Computed values

formula  space group  system  method  remark  result
Zn substituting for Rh at the Σ5 (310)[001] symmetric tilt grain boundary in RhAl with the CsCl structure  -  one solute atom per 0.84 nm²  DFT (PBEsol)  not checked against measurements  Rice-Wang change in the work of separation per solute atom (negative if embrittling) (solute at its most stable site on either fracture surface) -1.70 eV
diamond(111), with one H on each top C atom  -  etch step (*C)3CH + H(g) → (*C)2CH2 + *C• (H• breaking the C-C back bond), 0.88 nm² cell  rev-vdW-DF2//r2SCAN+rVV10  not checked against measurements  adsorption energy before reaction (negative if bound) -0.14 eV; reaction energy (from the separated reactants to the product) 1.52 eV
gaseous InFBr  -  name: bromofluoroindium  G0W0@ωB97X-D3(BJ)//ωB97X-D3(BJ)  not checked against measurements  binding energy of occupied level 7 (counted from the highest, with levels of like energy grouped) 14.6 eV; binding energy of occupied level 8 (counted from the highest, with levels of like energy grouped) 15.2 eV; binding energy of occupied level 9 (counted from the highest, with levels of like energy grouped) 23.7 eV; binding energy of occupied level 10 (counted from the highest, with levels of like energy grouped) 24.2 eV; binding energy of occupied level 11 (counted from the highest, with levels of like energy grouped) 25.7 eV; binding energy of occupied level 12 (counted from the highest, with levels of like energy grouped) 25.9 eV
reaction cyclo[C(CC)CCHCHCH]* → CCHCHCHCCC* on Al/Ru-terminated RuAl(110)  -  -  harmonic transition-state theory on RPBE//rev-vdW-DF2  -  log10 of the forward rate constant in s⁻¹ (200 °C) 3.4; log10 of the forward rate constant in s⁻¹ (300 °C) 5.3; log10 of the forward rate constant in s⁻¹ (400 °C) 6.6; log10 of the backward rate constant in s⁻¹ (300 °C) 3.2
m-ZrO2  -  substitutional Pd impurity at the Zr site, net spin 0 μB at charge -2 and 1 μB at charge -3  DD-r2SCAN  -  transition level above valence band (-2/-3) 4.48 eV; transition level below conduction band (-2/-3) 1.53 eV
pristine (001) facet of C54-type TiSi2  -  surface Ti atom (bonded to 7 Si, and to O and C of the adsorbate; level with the adsorbate-free surface's top heavy atom; one of 2 alike) beside intact adsorbed dicobalt hexacarbonyl tert-butylacetylene, coverage 0.64 per nm²  RPBE ΔSCF on r2SCAN+rVV10 geometries  its lab check passed, but had no case like this; the thin slab distorts; the surface is metastable, as it has a lower form; partly dissociated, with a bond stretched by over 18%  core-level Ti 2p3/2 binding-energy shift (relative to the substrate's own line) 0.62 eV
MoO2I2* → MoOI2* + O* on Mo(321) precovered with 7.2 CO/nm²  -  1.11 nm² cell  harmonic transition-state theory on RPBE//rev-vdW-DF2  the saddle has no imaginary mode on a rigid slab; the surface itself rearranges; the layer rearranges into a higher form than its reference, and a lower one may exist; may be too fast, as any rise to the separated fragments isn't counted  log10 of the reaction probability per collision from the gas (300 °C, if the layer doesn't block it) 0.0
wurtzite ZnO  P63mc, hexagonal  substitutional Bi impurity at the Zn site, charge +2, spin 1/2, about C3v symmetry, nucleus: Bi with 4 O at 2.10 to 2.11 Å, part of the defect, 2.1 Å from the atom with the most spin  DD-PBE0 on HSE06 geometries  -  net spin on the atom (in its Voronoi cell) 0.140 electrons
cyclic adsorbate cyclo[CH2CH2CH2CH2CH2CH2CH2CH] on a Rh(100) slab  -  -  optB88-vdW//rev-vdW-DF2  the same calculation in rev-vdW-DF2 missed its lab check  formation energy (against CH4(g) and H2(g)) 5.03 eV
Ir(100)-mediated conversion of the SiOC(CH3)(CHC(CH3)(O)) adsorbate to acetylacetonate and Si adspecies  -  acac: acetylacetonate  r2SCAN+rVV10//rev-vdW-DF2  the same calculation in rev-vdW-DF2 missed its lab check; the barrier may be too low, as DFT didn't follow the whole path  activation barrier from the adsorbed reactant 0.57 eV
Si(111), with one H on each top Si atom, then modified (H replaced by I: 2.6 per nm²)  -  recoil ejection of SiI from the surface, kick along the outward normal to the group SiI as a whole, which has 3 Si-Si bonds to the surface and whose Si lies 2.48 Å below the highest atom, 1.15 nm² cell at 0 K, one trajectory after a recoil of 29.13 eV, the departing fragment being the kicked atoms with any ligands that hung on them, less any that have broken away  r2SCAN molecular dynamics  -  force pulling the departing fragment back (at 8.78 fs) 3.27 eV/Å; force pulling the departing fragment back (at 17.82 fs) 4.73 eV/Å; force pulling the departing fragment back (at 27 fs) 3.68 eV/Å; force pulling the departing fragment back (at 36.32 fs) 2.64 eV/Å; force pulling the departing fragment back (at 45.8 fs) 2.06 eV/Å; force pulling the departing fragment back (at 55.47 fs) 2.07 eV/Å
reaction Al(EtCp)(CH3)2* → Al(CH3)2* + (EtCp)* on Al-terminated NiAl(100)  -  -  rev-vdW-DF2  this method missed its lab check; an adsorbate's ring lies on the surface, and has nearly left its metal; no saddle, as the path falls straight to the products  energy of the proposed path's top above the adsorbed reactant 0.15 eV